Calculations on Si2AsP3O14 (P1) with r2SCAN (remark: doubtful: it includes the strain energy of another functional's geometry) yield an energy of mixing from SiP2O7 and SiAs2O7 in the P21/c structure of 7.601 meV/atom.